bare Mo(110), reaction C8H17S* + H2 → OctSH + H* at a full inhibitor layer of 1-octanethiol (bound by OctSH → C8H17S* + ½ H2; 5.9 per nm²), 1.54 nm² cell, gas at 10 Pa / transition-state theory on rev-vdW-DF2//r2SCAN+rVV10 (remark: r2SCAN+rVV10 missed its lab check on layers' densities and losses; a higher saddle may lie on the way) / common logarithm of the net per-site reaction rate in s⁻¹ at 150 °C, competition from other reactions ignored -22.2 / common logarithm of the net per-site reaction rate in s⁻¹ at 250 °C, competition from other reactions ignored -14.9 / common logarithm of the net per-site reaction rate in s⁻¹ at 350 °C, competition from other reactions ignored -10.8 / common logarithm of the net per-site reaction rate in s⁻¹ at 450 °C, competition from other reactions ignored -8.0
clean W(110), reaction Ta(NMe2)5 → Ta(NMe2)4* + NMe2* (Ta(NMe2)5 = pentakis(dimethylamido)tantalum) at a full inhibitor layer of butanethiol (bound by BuSH → C4H9S* + ½ H2; 6.1 per nm²), 1.48 nm² surface unit cell, gas-phase pressure of 10 Pa / transition-state theory on optB88-vdW//r2SCAN+rVV10 (remark: not checked against measurements; a surface atom is drawn up, over an unknown barrier; from a constrained structure, not a true saddle; its electronic state is in doubt; the final products' energy is unknown; with estimated vibrations) / common logarithm of the net per-site reaction rate in s⁻¹ at 150 °C, competition from other reactions ignored -123.6 / common logarithm of the net per-site reaction rate in s⁻¹ at 250 °C, competition from other reactions ignored -101.2 / common logarithm of the net per-site reaction rate in s⁻¹ at 350 °C, competition from other reactions ignored -85.9
clean TiN(100), reaction [C5HF6O2]* + Mo(CO)6 → [C5HF6O2]Mo(CO)5* + CO at a full inhibitor layer of hexafluoroacetylacetone (enol) (bound by Hhfac → C5HO2F6* + ½ H2; 2.8 per nm²), less one molecule per cell,, 1.78 nm² surface unit cell, gas-phase pressure of 10 Pa / transition-state theory on rev-vdW-DF2//r2SCAN+rVV10 (remark: not checked against measurements; from a constrained structure, not a true saddle; its electronic state is in doubt; the final products' energy is unknown; with estimated vibrations) / common logarithm of the net per-site reaction rate in s⁻¹ at 150 °C, competition from other reactions ignored -35.9 / common logarithm of the net per-site reaction rate in s⁻¹ at 250 °C, competition from other reactions ignored -29.4 / common logarithm of the net per-site reaction rate in s⁻¹ at 350 °C, competition from other reactions ignored -25.0
disordered RuO2 layer on Ru(0001), with 3.8 OH per nm² (a model of ruthenium's native oxide), reaction [C6H5N]H* + Ru(EtCp)2 → [C6H5N]Ru(EtCp)* + EtCpH (Ru(EtCp)2 = bis(ethylcyclopentadienyl)ruthenium) at a full inhibitor layer of aniline (bound by aniline + OH* → C6H6N* + H2O; 3.8 per nm²), less one molecule per cell,, 1.57 nm² cell, gas at 10 Pa / transition-state theory on r2SCAN+rVV10 (remark: not checked against measurements; its electronic state is in doubt; one patch of a glass that a learned potential made; with estimated vibrations) / common logarithm of the net per-site reaction rate in s⁻¹ at 150 °C, competition from other reactions ignored -24.2 / common logarithm of the net per-site reaction rate in s⁻¹ at 250 °C, competition from other reactions ignored -19.5 / common logarithm of the net per-site reaction rate in s⁻¹ at 350 °C, competition from other reactions ignored -16.5
methylated a-SiO₂ (SiOCH model) with 2.8 Si-CH₃ and 1.4 OH per nm², reaction OH* + Si(OH)(OtBu)3 → C12H27O4Si* + H2O (Si(OH)(OtBu)3 = tris(tert-butoxy)(hydroxy)silane) at a full inhibitor layer of (dimethylamino)trimethylsilane (bound by SiMe3(NMe2) + H* → SiC3H9* + C2H7N; 0.7 per nm²), 1.45 nm² surface unit cell, gas-phase pressure of 10 Pa / transition-state theory on HSE06-D3(BJ)//r2SCAN+rVV10 (remark: not checked against measurements; one patch of a glass that a learned potential made; the slab may have a lower form; with estimated vibrations) / common logarithm of the net per-site reaction rate in s⁻¹ at 150 °C, competition from other reactions ignored -13.8 / common logarithm of the net per-site reaction rate in s⁻¹ at 250 °C, competition from other reactions ignored -11.8 / common logarithm of the net per-site reaction rate in s⁻¹ at 350 °C, competition from other reactions ignored -10.5
bare (100)-oriented Ge surface reconstructed into a p(2×2) pattern of tilted dimers, reaction PH2(tBu) → PH(tBu)* + H* (PH2(tBu) = (tert-butyl)phosphine), 1.28 nm² surface unit cell, gas-phase pressure of 10 Pa / transition-state theory on HSE06-D3(BJ)//r2SCAN+rVV10 (remark: r2SCAN+rVV10 missed its lab check on sticking probabilities; a lower path may exist; the product can fall back, so it assumes a further step that takes 1 s) / common logarithm of the net per-site reaction rate in s⁻¹ at 150 °C, competition from other reactions ignored 1.6 / common logarithm of the net per-site reaction rate in s⁻¹ at 250 °C, competition from other reactions ignored 1.7 / common logarithm of the net per-site reaction rate in s⁻¹ at 350 °C, competition from other reactions ignored 1.1 / common logarithm of the net per-site reaction rate in s⁻¹ at 450 °C, competition from other reactions ignored -0.6
amorphous HfO₂ surface bearing 6.7 OH groups per nm², reaction O-H* + HfCl4 → O-HfCl3* + HCl at a full inhibitor layer of 1,2,4-triazole (bound by triazole + OH* → C2H2N3* + H2O; 4.2 per nm²), 1.19 nm² surface unit cell, gas-phase pressure of 10 Pa / transition-state theory on HSE06-D3(BJ)//r2SCAN+rVV10 (remark: not checked against measurements; from a constrained structure, not a true saddle; one patch of a glass that a learned potential made; with estimated vibrations) / common logarithm of the net per-site reaction rate in s⁻¹ at 150 °C, competition from other reactions ignored -20.3 / common logarithm of the net per-site reaction rate in s⁻¹ at 250 °C, competition from other reactions ignored -14.0 / common logarithm of the net per-site reaction rate in s⁻¹ at 350 °C, competition from other reactions ignored -11.5
clean Ru(0001), reaction [C8H18O3P]H* + Hf(NMe2)4 → [C8H18O3P]Hf(NMe2)3* + HNMe2 (Hf(NMe2)4 = tetrakis(dimethylamido)hafnium) at a full inhibitor layer of octylphosphonic acid (bound by OctPO3H2 → PC8H18O3* + ½ H2; 5.7 per nm²), 1.57 nm² surface unit cell, gas-phase pressure of 10 Pa / transition-state theory on r2SCAN+rVV10 (remark: not checked against measurements; a lower path may exist; an inhibitor lifts off the surface, over an unknown barrier; from a constrained structure, not a true saddle; the final products' energy is unknown; with estimated vibrations) / common logarithm of the net per-site reaction rate in s⁻¹ at 150 °C, competition from other reactions ignored -107.3 / common logarithm of the net per-site reaction rate in s⁻¹ at 250 °C, competition from other reactions ignored -88.0 / common logarithm of the net per-site reaction rate in s⁻¹ at 350 °C, competition from other reactions ignored -75.0
amorphous Al₂O₃ surface bearing 7.2 OH groups per nm², reaction O-H* + MoCl5 → O-MoCl4* + HCl at a full inhibitor layer of FC6H4NH2 (bound by FC6H4NH2 + OH* → C6H5NF* + H2O; 3.6 per nm²), 1.11 nm² surface unit cell, gas-phase pressure of 10 Pa / transition-state theory on r2SCAN+rVV10 (remark: not checked against measurements; from a constrained structure, not a true saddle; one patch of a glass that a learned potential made; the adsorbed precursor is ionized, so this holds only at about one per cell; the slab has a lower form; with estimated vibrations) / common logarithm of the net per-site reaction rate in s⁻¹ at 250 °C, competition from other reactions ignored -11.0 / common logarithm of the net per-site reaction rate in s⁻¹ at 400 °C, competition from other reactions ignored -9.1 / common logarithm of the net per-site reaction rate in s⁻¹ at 550 °C, competition from other reactions ignored -7.8
Co native oxide surface model: wurtzite CoO(0001), 5.7 OH/nm², all bridging, reaction O-H* + Ru(tmm)(CO)3 → O-Ru(CO)3(tmm·H)* (Ru(tmm)(CO)3 = tricarbonyl(trimethylenemethane)ruthenium) at a full inhibitor layer of (dimethylamino)trimethylsilane (bound by SiMe3(NMe2) + H* → SiC3H9* + C2H7N; 2.8 per nm²), less one molecule per cell,, 1.40 nm² surface unit cell, gas-phase pressure of 10 Pa / transition-state theory on rev-vdW-DF2//r2SCAN+rVV10 (remark: not checked against measurements; the product can fall back, so it assumes a further step that takes 1 s; this method nearly closes the oxide's gap; with estimated vibrations) / common logarithm of the net per-site reaction rate in s⁻¹ at 150 °C, competition from other reactions ignored -13.0 / common logarithm of the net per-site reaction rate in s⁻¹ at 250 °C, competition from other reactions ignored -11.7 / common logarithm of the net per-site reaction rate in s⁻¹ at 350 °C, competition from other reactions ignored -12.0
(0001)-oriented 4H-SiC whose topmost Si atoms each carry one chemisorbed H, reaction Si-H* + Ru(tmm)(CO)3 → Si-Ru(CO)3(tmm·H)* (Ru(tmm)(CO)3 = tricarbonyl(trimethylenemethane)ruthenium), 0.98 nm² surface unit cell, gas-phase pressure of 10 Pa / transition-state theory on rev-vdW-DF2//r2SCAN+rVV10 (remark: this method missed its lab check on sticking probabilities; on the hexagonally stacked one of this polytype's two terraces; the product can fall back, so it assumes a further step that takes 1 s; with estimated vibrations) / common logarithm of the net per-site reaction rate in s⁻¹ at 150 °C, competition from other reactions ignored -21.8 / common logarithm of the net per-site reaction rate in s⁻¹ at 250 °C, competition from other reactions ignored -17.7 / common logarithm of the net per-site reaction rate in s⁻¹ at 350 °C, competition from other reactions ignored -15.0 / common logarithm of the net per-site reaction rate in s⁻¹ at 450 °C, competition from other reactions ignored -14.2
hydroxylated rutile SnO₂ (110) slab with 4.7 terminal OH/nm² and 4.7 bridging OH/nm², reaction O-[C3H9Si]* + MoCl5 → O-MoCl4* + [C3H9Si]Cl at a full inhibitor layer of (dimethylamino)trimethylsilane (bound by SiMe3(NMe2) + H* → SiC3H9* + C2H7N; 2.3 per nm²), 1.29 nm² surface unit cell, gas-phase pressure of 10 Pa / transition-state theory on r2SCAN+rVV10 (remark: not checked against measurements; from a constrained structure, not a true saddle; sensitive to the slab's thickness; the final products' energy is unknown; with estimated vibrations) / common logarithm of the net per-site reaction rate in s⁻¹ at 250 °C, competition from other reactions ignored -24.5 / common logarithm of the net per-site reaction rate in s⁻¹ at 400 °C, competition from other reactions ignored -19.1 / common logarithm of the net per-site reaction rate in s⁻¹ at 550 °C, competition from other reactions ignored -15.7
bare Pt(111), reaction [C6H6N]H* + HfCl4 → [C6H6N]HfCl3* + HCl at a full inhibitor layer of aniline (bound by aniline → aniline*; 1.8 per nm²), 1.67 nm² cell, gas at 10 Pa / transition-state theory on r2SCAN+rVV10 (remark: not checked against measurements; no saddle was found; the products lie above the transition state; with estimated vibrations) / common logarithm of the net per-site reaction rate in s⁻¹ at 150 °C, competition from other reactions ignored -9.0
clean Cu(111), reaction [C6H5S]* + Ru(tmm)(CO)3 → [C6H5S]Ru(tmm)(CO)2* + CO (Ru(tmm)(CO)3 = tricarbonyl(trimethylenemethane)ruthenium) at a full inhibitor layer of benzenethiol (bound by PhSH → C6H5S* + ½ H2; 5.4 per nm²), less one molecule per cell,, 1.48 nm² surface unit cell, gas-phase pressure of 10 Pa / transition-state theory on r2SCAN+rVV10 (remark: not checked against measurements; a lower path may exist; from a constrained structure, not a true saddle; the final products' energy is unknown; with estimated vibrations) / common logarithm of the net per-site reaction rate in s⁻¹ at 150 °C, competition from other reactions ignored -50.5 / common logarithm of the net per-site reaction rate in s⁻¹ at 250 °C, competition from other reactions ignored -41.1 / common logarithm of the net per-site reaction rate in s⁻¹ at 350 °C, competition from other reactions ignored -34.6
clean TiC(100), reaction Ru(dmbd)(CO)3 → Ru(dmbd)(CO)2* + CO* (Ru(dmbd)(CO)3 = tricarbonyl(2,3-dimethylbutadiene)ruthenium), 1.21 nm² surface unit cell, gas-phase pressure of 10 Pa / transition-state theory on r2SCAN+rVV10 (remark: this method missed its lab check on sticking probabilities; the product can fall back, so it assumes a further step that takes 1 s) / common logarithm of the net per-site reaction rate in s⁻¹ at 150 °C, competition from other reactions ignored 0.9 / common logarithm of the net per-site reaction rate in s⁻¹ at 250 °C, competition from other reactions ignored 2.3 / common logarithm of the net per-site reaction rate in s⁻¹ at 350 °C, competition from other reactions ignored 1.4 / common logarithm of the net per-site reaction rate in s⁻¹ at 450 °C, competition from other reactions ignored -0.8
amorphous Si₃N₄, surface groups: 4.3 NH₂/nm² + 4.3 NH/nm², reaction [C6H5O]* + HfCl4 → Cl* + [C6H5O]HfCl3 at a full inhibitor layer of phenol (bound by phenol → C6H5O* + H*; 1.7 per nm²), less one molecule per cell,, 1.16 nm² surface unit cell, gas-phase pressure of 10 Pa / transition-state theory on rev-vdW-DF2//r2SCAN+rVV10 (remark: not checked against measurements; an unconfirmed saddle; its edge-sharing tetrahedra may be unusually reactive; one patch of a glass that a learned potential made; the slab has a lower form; with estimated vibrations) / common logarithm of the net per-site reaction rate in s⁻¹ at 150 °C, competition from other reactions ignored -13.3 / common logarithm of the net per-site reaction rate in s⁻¹ at 250 °C, competition from other reactions ignored -8.2 / common logarithm of the net per-site reaction rate in s⁻¹ at 350 °C, competition from other reactions ignored -5.4
hydroxylated wurtzite ZnO(0001), with 5.6 bridging OH per nm², reaction [C4H9S]* + HfCl4 → Cl* + [C4H9S]HfCl3 at a full inhibitor layer of butanethiol (bound by BuSH + OH* → C4H9S* + H2O; 5.5 per nm²), less one molecule per cell,, 1.44 nm² cell, gas at 10 Pa / transition-state theory on ωB97M-V//r2SCAN+rVV10 (remark: not checked against measurements; no saddle was found; other bonds change too; the adsorbed product is only the whole precursor, with a bridging ligand; the polar slab has an unscreened field; the products lie above the transition state; with estimated vibrations) / common logarithm of the net per-site reaction rate in s⁻¹ at 150 °C, competition from other reactions ignored -9.8 / common logarithm of the net per-site reaction rate in s⁻¹ at 250 °C, competition from other reactions ignored -6.7 / common logarithm of the net per-site reaction rate in s⁻¹ at 350 °C, competition from other reactions ignored -4.7
bare TaN(100), cubic phase, distorted, reaction Hf(NMe2)4 → Hf(NMe2)3* + NMe2* (Hf(NMe2)4 = tetrakis(dimethylamido)hafnium) at a full inhibitor layer of 3-hexyne (bound by hexyne → C6H9* + ½ H2; 3.2 per nm²), less one molecule per cell,, 1.54 nm² surface unit cell, gas-phase pressure of 10 Pa / transition-state theory on optB88-vdW//r2SCAN+rVV10 (remark: not checked against measurements; from a constrained structure, not a true saddle; its electronic state is in doubt; the ideal slab's distortion is peculiar to this cell; the product can fall back, so it assumes a further step that takes 1 s; with estimated vibrations) / common logarithm of the net per-site reaction rate in s⁻¹ at 150 °C, competition from other reactions ignored -19.9 / common logarithm of the net per-site reaction rate in s⁻¹ at 250 °C, competition from other reactions ignored -20.3 / common logarithm of the net per-site reaction rate in s⁻¹ at 350 °C, competition from other reactions ignored -20.6
hydroxylated monoclinic ZrO2(-111), with 4.5 bridging OH per nm², carrying the product of Ru(C6H6)(chd) → Ru(C6H6)* + chd, reaction Ru(C6H6)* + H2 → Ru(H2)* + C6H6 (with the co-reactant's H-H bond parted), 1.33 nm² cell, gas at 10 Pa / transition-state theory on HSE06-D3(BJ)//r2SCAN+rVV10 (remark: not checked against measurements; a lower path may exist; the adsorbed product is no minimum) / common logarithm of the net per-site reaction rate in s⁻¹ at 150 °C, competition from other reactions ignored -9.7 / common logarithm of the net per-site reaction rate in s⁻¹ at 250 °C, competition from other reactions ignored -6.7 / common logarithm of the net per-site reaction rate in s⁻¹ at 350 °C, competition from other reactions ignored -4.6 / common logarithm of the net per-site reaction rate in s⁻¹ at 450 °C, competition from other reactions ignored -3.2
Si(100) (2×1) reconstructed surface with every dimer atom capped by one Cl, reaction RuCp2 → Ru(C5H5)* + C5H5* (opening one of the surface's Si-Si bonds; RuCp2 = bis(cyclopentadienyl)ruthenium), 1.18 nm² surface unit cell, gas-phase pressure of 10 Pa / transition-state theory on r2SCAN+rVV10 (remark: this method missed its lab check on sticking probabilities; the product can fall back, so it assumes a further step that takes 1 s; with estimated vibrations) / common logarithm of the net per-site reaction rate in s⁻¹ at 150 °C, competition from other reactions ignored -49.6 / common logarithm of the net per-site reaction rate in s⁻¹ at 250 °C, competition from other reactions ignored -42.7 / common logarithm of the net per-site reaction rate in s⁻¹ at 350 °C, competition from other reactions ignored -37.9 / common logarithm of the net per-site reaction rate in s⁻¹ at 450 °C, competition from other reactions ignored -34.5
amorphous MoO₃ with an OH density of 4.1 nm⁻², as a model of native Mo oxide, reaction C4H10O3P* + H2 → BuPO3H2 + H* at a full inhibitor layer of butylphosphonic acid (bound by BuPO3H2 + OH* → PC4H10O3* + H2O; 3.4 per nm²), 1.46 nm² surface unit cell, gas-phase pressure of 10 Pa / transition-state theory on rev-vdW-DF2//r2SCAN+rVV10 (remark: r2SCAN+rVV10 missed its lab check on layers' densities and losses; an upper limit; from a constrained structure, not a true saddle; one patch of a glass that a learned potential made; the reference surface relaxed to a lower form; with estimated vibrations) / common logarithm of the net per-site reaction rate in s⁻¹ at 150 °C, competition from other reactions ignored -12.4 / common logarithm of the net per-site reaction rate in s⁻¹ at 250 °C, competition from other reactions ignored -9.2 / common logarithm of the net per-site reaction rate in s⁻¹ at 350 °C, competition from other reactions ignored -7.1 / common logarithm of the net per-site reaction rate in s⁻¹ at 450 °C, competition from other reactions ignored -5.5